Computed values

[LDA] Zr4CaSr3N8 in C2/m, monoclinic (remark: doubtful: it includes the strain energy of another functional's geometry): ΔE_mix vs. Imma CaZrN2 and Imma SrZrN2 = 35.77 meV atom⁻¹